hydroxylated anatase TiO2(001) at a terminal OH coverage of 4.7 nm⁻², surface Ti atom (bonded to 5 O, and to F of the adsorbate; 1.7 Å below the adsorbate-free surface's top heavy atom; one of 2 alike) beside intact adsorbed SiF4, adsorption density 0.78 nm⁻² by r²SCAN ΔSCF on r²SCAN+rVV10 geometries (remark: its lab check passed, but had no case like this; the real surface's full reconstruction is left out; less sure for a transition metal in a compound) -> ΔBE(Ti 2p3/2) vs. the substrate peak 0.11 eV, Ti 2p3/2 XPS shift due to initial-state effects, measured from the substrate's own peak -0.11 eV, final-state (screening) contribution to the Ti 2p3/2 binding energy shift from the substrate line 0.22 eV
clean (100) surface of TiN, surface Ti atom (bonded to 5 N, and to N of the adsorbate; level with the adsorbate-free surface's top heavy atom; one of 2 alike) beside the adsorbed product of the step N2H4 → NHNH2* + H* (N2H4 dissociates at a bond to H), adsorption density 0.86 nm⁻² by PBEsol ΔSCF on r²SCAN+rVV10 geometries (remark: its lab check passed, but had no case like this; the program warned about the relaxation's electronic state; the product may have lower forms) -> ΔBE(Ti 2p3/2) vs. the substrate peak 0.21 eV